Simulation summary

1. Ge₅Si₉ [Cm], neutral Vac_Si (site 5 of 9), supercell size: 42 atoms, chemical potential limit: Si-rich: DFT-r2SCAN (remark: doubtful: it includes the strain energy of another functional's geometry) defect formation energy 3.32 eV
2. ε-iron monosilicide [P2₁3], neutral Si_Fe, supercell size: 32 atoms, chemical potential limit: Fe-rich: PET-OMat-S (machine-learned potential) defect formation energy 2.60 eV
3. MAX-phase Mo₂GaC, neutral Mo_Ga, 32-atom supercell, referenced to the pure elements: DFT-PBE (remark: doubtful: it includes the strain energy of another functional's geometry) defect formation energy 1.66 eV
4. Tl₈SeS₄Te₃ [Cmm2], neutral Se_S (site 1 of 3), 32-atom supercell, referenced to the pure elements: PET-OMat-S (machine-learned potential) defect formation energy -0.13 eV
5. ordered Sb₂S₁.₅Te₁.₅ [Cm], neutral Vac_S (site 2 of 3), 30-atom supercell, referenced to the pure elements: PBE+D3(BJ) defect formation energy 2.03 eV
6. Pd₃Bi₂S₂ [R3̄m], neutral Bi_Pd, 28-atom supercell, referenced to the pure elements: PET-OMAD-S (machine-learned potential) defect formation energy 1.80 eV
7. ordered AlP₀.₅As₀.₅ [Cm], neutral Pᵢ, 36-atom supercell, referenced to the pure elements: DFT-r2SCAN (remark: doubtful) defect formation energy 3.77 eV
8. Ba₂LaTaO₆ [R3̄], neutral Vac_O, 40-atom supercell, referenced to the pure elements: DFT-r2SCAN defect formation energy 6.79 eV